Computed values

a collision-limit estimate on ωB97M(2)//PBE0-D3(BJ) predicts that the gas-phase reaction NHI2 → NI2 + H (remark: not checked against measurements) has an upper-limit estimate of log10(k_∞ / s⁻¹) at T = 200 °C of -23.3, an upper-limit estimate of log10(k_∞ / s⁻¹) at T = 300 °C of -16.4 and an upper-limit estimate of log10(k_∞ / s⁻¹) at T = 400 °C of -11.4.
a collision-limit estimate on ωB97M(2)//PBE0-D3(BJ) gives the gas-phase reaction BiH2(NCO) → BiH2 + NCO (remark: not checked against measurements) an upper-limit estimate of log10(k_∞ / s⁻¹) at T = 200 °C of -13.9, an upper-limit estimate of log10(k_∞ / s⁻¹) at T = 300 °C of -8.4 and an upper-limit estimate of log10(k_∞ / s⁻¹) at T = 400 °C of -4.5.
a collision-limit estimate on r²SCAN-D4//PBE0-D3(BJ) gives the gas-phase reaction Ti(tBu)(OMe)3 → Ti(OMe)3 + tBu (remark: not checked against measurements) an upper-limit estimate of log10(k_∞ / s⁻¹) at T = 200 °C of -0.1, an upper-limit estimate of log10(k_∞ / s⁻¹) at T = 300 °C of 3.8 and an upper-limit estimate of log10(k_∞ / s⁻¹) at T = 400 °C of 6.5.
a collision-limit estimate on PBE0-D3(BJ) gives the gas-phase reaction InH2(NMe2) → InH2 + NMe2 (remark: not checked against measurements) an upper-limit estimate of log10(k_∞ / s⁻¹) at T = 200 °C of -9.0, an upper-limit estimate of log10(k_∞ / s⁻¹) at T = 300 °C of -4.2 and an upper-limit estimate of log10(k_∞ / s⁻¹) at T = 400 °C of -0.9.
a collision-limit estimate on PBE0-D3(BJ) predicts that the gas-phase reaction SbCl2(OSiMe3) → SbCl2 + OSiMe3 (remark: not checked against measurements) has an upper-limit estimate of log10(k_∞ / s⁻¹) at T = 200 °C of -20.4, an upper-limit estimate of log10(k_∞ / s⁻¹) at T = 300 °C of -13.4 and an upper-limit estimate of log10(k_∞ / s⁻¹) at T = 400 °C of -8.5.
a collision-limit estimate on r²SCAN-D4//PBE0-D3(BJ) predicts that the gas-phase reaction GaH2Br → GaH2 + Br (remark: not checked against measurements) has an upper-limit estimate of log10(k_∞ / s⁻¹) at T = 200 °C of -26.3, an upper-limit estimate of log10(k_∞ / s⁻¹) at T = 300 °C of -18.9 and an upper-limit estimate of log10(k_∞ / s⁻¹) at T = 400 °C of -13.7.
a collision-limit estimate on PBE0-D3(BJ) gives the gas-phase reaction Zr(NMe2)4 → Zr(NMe2)3 + NMe2 (remark: not checked against measurements) an upper-limit estimate of log10(k_∞ / s⁻¹) at T = 200 °C of -19.3, an upper-limit estimate of log10(k_∞ / s⁻¹) at T = 300 °C of -12.5 and an upper-limit estimate of log10(k_∞ / s⁻¹) at T = 400 °C of -7.8.
a collision-limit estimate on PBE0-D3(BJ) predicts that the gas-phase reaction Zr(MeCp)F3 → Zr(MeCp)F2 + F (remark: not checked against measurements) has an upper-limit estimate of log10(k_∞ / s⁻¹) at T = 200 °C of -50.0, an upper-limit estimate of log10(k_∞ / s⁻¹) at T = 300 °C of -38.3 and an upper-limit estimate of log10(k_∞ / s⁻¹) at T = 400 °C of -30.1.
a collision-limit estimate on CCSD(T)//PBE0-D3(BJ) gives the gas-phase reaction ReF → Re + F (remark: not checked against measurements; a ground state's spin is unsure) an upper-limit estimate of log10(k_∞ / s⁻¹) at T = 200 °C of -28.2, an upper-limit estimate of log10(k_∞ / s⁻¹) at T = 300 °C of -20.7 and an upper-limit estimate of log10(k_∞ / s⁻¹) at T = 400 °C of -15.4.
a collision-limit estimate on ωB97M-V//PBE0-D3(BJ) gives the gas-phase reaction HfCl3(NCO) → HfCl3 + NCO (remark: not checked against measurements) an upper-limit estimate of log10(k_∞ / s⁻¹) at T = 200 °C of -38.3, an upper-limit estimate of log10(k_∞ / s⁻¹) at T = 300 °C of -28.4 and an upper-limit estimate of log10(k_∞ / s⁻¹) at T = 400 °C of -21.5.
a collision-limit estimate on ωB97M-V//PBE0-D3(BJ) gives the gas-phase reaction InF3(OH2) → InF3 + H2O (remark: not checked against measurements) an upper-limit estimate of log10(k_∞ / s⁻¹) at T = 200 °C of 5.8, an upper-limit estimate of log10(k_∞ / s⁻¹) at T = 300 °C of 7.6 and an upper-limit estimate of log10(k_∞ / s⁻¹) at T = 400 °C of 8.9.
a collision-limit estimate on ωB97M-V//PBE0-D3(BJ) predicts that the gas-phase reaction AsMe2(NiPr2) → AsMe2 + NiPr2 (remark: not checked against measurements) has an upper-limit estimate of log10(k_∞ / s⁻¹) at T = 200 °C of -5.2, an upper-limit estimate of log10(k_∞ / s⁻¹) at T = 300 °C of -0.8 and an upper-limit estimate of log10(k_∞ / s⁻¹) at T = 400 °C of 2.3.
a collision-limit estimate on CCSD(T)//PBE0-D3(BJ) predicts that the gas-phase reaction AlMe2Cl(NMe3) → AlMe2Cl + NMe3 (remark: not checked against measurements) has an upper-limit estimate of log10(k_∞ / s⁻¹) at T = 200 °C of 3.8, an upper-limit estimate of log10(k_∞ / s⁻¹) at T = 300 °C of 6.4 and an upper-limit estimate of log10(k_∞ / s⁻¹) at T = 400 °C of 8.1.
a collision-limit estimate on PBE0-D3(BJ) predicts that the gas-phase reaction CoCl2(OMe2) → CoCl2 + Me2O (remark: not checked against measurements) has an upper-limit estimate of log10(k_∞ / s⁻¹) at T = 200 °C of 8.1, an upper-limit estimate of log10(k_∞ / s⁻¹) at T = 300 °C of 9.6 and an upper-limit estimate of log10(k_∞ / s⁻¹) at T = 400 °C of 10.6.
a collision-limit estimate on ωB97M(2)//PBE0-D3(BJ) gives the gas-phase reaction GaCl(NH2)2 → Ga(NH2)2 + Cl (remark: not checked against measurements) an upper-limit estimate of log10(k_∞ / s⁻¹) at T = 200 °C of -32.5, an upper-limit estimate of log10(k_∞ / s⁻¹) at T = 300 °C of -23.9 and an upper-limit estimate of log10(k_∞ / s⁻¹) at T = 400 °C of -17.9.
a collision-limit estimate on PBE0-D3(BJ) predicts that the gas-phase reaction GaCl2(OH) → GaCl2 + OH (remark: not checked against measurements) has an upper-limit estimate of log10(k_∞ / s⁻¹) at T = 200 °C of -26.1, an upper-limit estimate of log10(k_∞ / s⁻¹) at T = 300 °C of -18.5 and an upper-limit estimate of log10(k_∞ / s⁻¹) at T = 400 °C of -13.1.
a collision-limit estimate on ωB97M(2)//PBE0-D3(BJ) gives the gas-phase reaction Li(C5Me5) → Li + C5Me5 (remark: not checked against measurements) an upper-limit estimate of log10(k_∞ / s⁻¹) at T = 200 °C of -15.6, an upper-limit estimate of log10(k_∞ / s⁻¹) at T = 300 °C of -9.8 and an upper-limit estimate of log10(k_∞ / s⁻¹) at T = 400 °C of -5.6.
a collision-limit estimate on ωB97M-V//PBE0-D3(BJ) predicts that the gas-phase reaction Cr(hfac)3 → Cr(hfac)2 + hfac (hfac: hexafluoroacetylacetonato) (remark: not checked against measurements) has an upper-limit estimate of log10(k_∞ / s⁻¹) at T = 200 °C of -14.2, an upper-limit estimate of log10(k_∞ / s⁻¹) at T = 300 °C of -7.8 and an upper-limit estimate of log10(k_∞ / s⁻¹) at T = 400 °C of -3.3.
a collision-limit estimate on r²SCAN-D4//PBE0-D3(BJ) predicts that the gas-phase reaction SeH(OSiMe3) → SeH + OSiMe3 (remark: not checked against measurements) has an upper-limit estimate of log10(k_∞ / s⁻¹) at T = 200 °C of -9.5, an upper-limit estimate of log10(k_∞ / s⁻¹) at T = 300 °C of -4.8 and an upper-limit estimate of log10(k_∞ / s⁻¹) at T = 400 °C of -1.5.
a collision-limit estimate on ωB97M(2)//PBE0-D3(BJ) gives the gas-phase reaction TaCl3(NH2)2 → TaCl3(NH2) + NH2 (remark: not checked against measurements) an upper-limit estimate of log10(k_∞ / s⁻¹) at T = 200 °C of -20.8, an upper-limit estimate of log10(k_∞ / s⁻¹) at T = 300 °C of -13.9 and an upper-limit estimate of log10(k_∞ / s⁻¹) at T = 400 °C of -9.1.
a collision-limit estimate on CCSD(T)//PBE0-D3(BJ) predicts that the gas-phase reaction SbMe2(hmds) → SbMe2 + hmds (hmds: bis(trimethylsilyl)amido) (remark: not checked against measurements) has an upper-limit estimate of log10(k_∞ / s⁻¹) at T = 200 °C of -11.4, an upper-limit estimate of log10(k_∞ / s⁻¹) at T = 300 °C of -5.8 and an upper-limit estimate of log10(k_∞ / s⁻¹) at T = 400 °C of -1.9.
a collision-limit estimate on ωB97M(2)//PBE0-D3(BJ) predicts that the gas-phase reaction Si(NMe2)3(NEtMe) → Si(NMe2)2(NEtMe) + NMe2 (remark: not checked against measurements) has an upper-limit estimate of log10(k_∞ / s⁻¹) at T = 200 °C of -25.4, an upper-limit estimate of log10(k_∞ / s⁻¹) at T = 300 °C of -17.4 and an upper-limit estimate of log10(k_∞ / s⁻¹) at T = 400 °C of -11.7.
a collision-limit estimate on r²SCAN-D4//PBE0-D3(BJ) predicts that the gas-phase reaction NH2I → NH2 + I (remark: not checked against measurements) has an upper-limit estimate of log10(k_∞ / s⁻¹) at T = 200 °C of -2.5, an upper-limit estimate of log10(k_∞ / s⁻¹) at T = 300 °C of 0.7 and an upper-limit estimate of log10(k_∞ / s⁻¹) at T = 400 °C of 3.0.
a collision-limit estimate on PBE0-D3(BJ) predicts that the gas-phase reaction Mn(Me-amd)2 → Mn(Me-amd) + Me-amd (Me-amd: N,N'-dimethylacetamidinato) (remark: not checked against measurements) has an upper-limit estimate of log10(k_∞ / s⁻¹) at T = 200 °C of -20.6, an upper-limit estimate of log10(k_∞ / s⁻¹) at T = 300 °C of -13.6 and an upper-limit estimate of log10(k_∞ / s⁻¹) at T = 400 °C of -8.6.
a collision-limit estimate on CCSD(T)//PBE0-D3(BJ) predicts that the gas-phase reaction Ni(CO)3(PMe3) → Ni(CO)3 + PMe3 (remark: not checked against measurements; the program warned about an electronic state) has an upper-limit estimate of log10(k_∞ / s⁻¹) at T = 200 °C of 1.9, an upper-limit estimate of log10(k_∞ / s⁻¹) at T = 300 °C of 4.8 and an upper-limit estimate of log10(k_∞ / s⁻¹) at T = 400 °C of 6.9.
a collision-limit estimate on PBE0-D3(BJ) predicts that the gas-phase reaction GaCl3(OH2) → GaCl3 + H2O (remark: not checked against measurements) has an upper-limit estimate of log10(k_∞ / s⁻¹) at T = 200 °C of 8.1, an upper-limit estimate of log10(k_∞ / s⁻¹) at T = 300 °C of 9.5 and an upper-limit estimate of log10(k_∞ / s⁻¹) at T = 400 °C of 10.5.
a collision-limit estimate on ωB97M-V//PBE0-D3(BJ) predicts that the gas-phase reaction Ag(hfac)(NH3) → Ag(hfac) + NH3 (hfac: hexafluoroacetylacetonato) (remark: not checked against measurements) has an upper-limit estimate of log10(k_∞ / s⁻¹) at T = 200 °C of 5.7, an upper-limit estimate of log10(k_∞ / s⁻¹) at T = 300 °C of 7.6 and an upper-limit estimate of log10(k_∞ / s⁻¹) at T = 400 °C of 9.0.
a collision-limit estimate on PBE0-D3(BJ) predicts that the gas-phase reaction ReEt(CO)5 → Re(CO)5 + Et (remark: not checked against measurements) has an upper-limit estimate of log10(k_∞ / s⁻¹) at T = 200 °C of -2.8, an upper-limit estimate of log10(k_∞ / s⁻¹) at T = 300 °C of 1.1 and an upper-limit estimate of log10(k_∞ / s⁻¹) at T = 400 °C of 3.8.
a collision-limit estimate on PBE0-D3(BJ) predicts that the gas-phase reaction TaCl4I → TaCl3I + Cl (remark: not checked against measurements) has an upper-limit estimate of log10(k_∞ / s⁻¹) at T = 200 °C of -20.7, an upper-limit estimate of log10(k_∞ / s⁻¹) at T = 300 °C of -14.1 and an upper-limit estimate of log10(k_∞ / s⁻¹) at T = 400 °C of -9.4.
a collision-limit estimate on r²SCAN-D4//PBE0-D3(BJ) gives the gas-phase reaction Ti(NMe2)3 → Ti(NMe2)2 + NMe2 (remark: not checked against measurements) an upper-limit estimate of log10(k_∞ / s⁻¹) at T = 200 °C of -16.6, an upper-limit estimate of log10(k_∞ / s⁻¹) at T = 300 °C of -10.3 and an upper-limit estimate of log10(k_∞ / s⁻¹) at T = 400 °C of -5.9.
a collision-limit estimate on PBE0-D3(BJ) gives the gas-phase reaction [HfPh4]2 → 2 HfPh4 (remark: not checked against measurements; at the collision or kT/h limit) an upper-limit estimate of log10(k_∞ / s⁻¹) at T = 200 °C of 13.0 and an upper-limit estimate of log10(k_∞ / s⁻¹) at T = 300 °C of 13.1.
a collision-limit estimate on ωB97M(2)//PBE0-D3(BJ) predicts that the gas-phase reaction TiF → Ti + F (remark: not checked against measurements; a ground state's spin is unsure) has an upper-limit estimate of log10(k_∞ / s⁻¹) at T = 200 °C of -46.2, an upper-limit estimate of log10(k_∞ / s⁻¹) at T = 300 °C of -35.4 and an upper-limit estimate of log10(k_∞ / s⁻¹) at T = 400 °C of -27.9.